Simulation summary

At the DD-r2SCAN level, germanium at the aluminum position in α-Al₂O₃ (net magnetization 0 μB (q = -1), 1 μB (q = -2)) (remark: one charge is never the lowest (negative U); such values missed their lab check) shows a vertical photoionization energy (electron release from charge -2) of 3.25 eV and a vertical emission energy if radiative (hole capture at charge -2) of 6.90 eV.

At the r2SCAN+rVV10 level, the band of the Hf-N stretch of N bonded to two C and Hf (mixed with the N-C stretch of CH3 bonded to N; one mode per cell) at the reacting site before the step (O)2Hf(NEtMe)2* + H2O → (O)2Hf(NEtMe)(OH)* + HNEtMe (earlier: Hf(NEtMe)4 binds at O-H and loses NEtMe as HNEtMe, then the grafted group loses NEtMe as HNEtMe to another O-H) on amorphous SiO2 with 4.1 OH per nm² (1.5 nm² cell) (remark: such values missed their lab check in r2SCAN+rVV10; one small patch, and a learned potential made the glass) shows a harmonic wavenumber of 540 cm-1 and a harmonic wavenumber with D in place of H of 486 cm-1.

According to transition-state theory on RPBE//r2SCAN+rVV10, the reaction OH* + NH3 → NH2* + H2O (surface group's replacement) on hydroxylated (010) surface of β-Ga₂O₃ with terminal and bridging OH densities of 5.8 and 5.8 nm⁻², respectively (1.37 nm² slab cell) (remark: not checked against measurements; the barrier may be largely the molecule's release from another site) has a log10 of the rate constant of crossing the barrier in s⁻¹ (from the adsorbed state, 400 °C) of 6.6.

At the PBEsol level, the band of the antisymmetric Si-N stretch of NH2 bonded to two Si (one mode per cell) at the reacting site before the step N-MoCl4* + NH3 → N-MoCl3(NH2)* + HCl (earlier: MoCl5 binds at N-H and loses Cl as HCl; one surface proton had also moved) on β-Si₃N₄(0001) with 6.0 NH₂/nm² and 6.0 NH/nm² (lateral cell size 1.5 nm²) (remark: such values missed their lab check in r2SCAN+rVV10; less sure, as it couples to atoms that were held) shows a harmonic wavenumber of 716 cm-1.